perovskite SrTiO3 with 1 Ga and 1 Ta both substituting for Ti per 8 formula units, lowest arrangement found, stress-free, space group R3, pseudocubic axes a ≤ b ≤ c; PBEsol on r2SCAN+rVV10 geometries (remark: not checked against measurements); average strontium Born charge along a 2.56 e; mean strontium dynamical effective charge along the b axis 2.56 e; avg. Sr Born effective charge (BEC, cc component) 2.56 e; average titanium Born charge along a 6.84 e; mean titanium dynamical effective charge along the b axis 6.84 e; avg. Ti Born effective charge (BEC, cc component) 6.84 e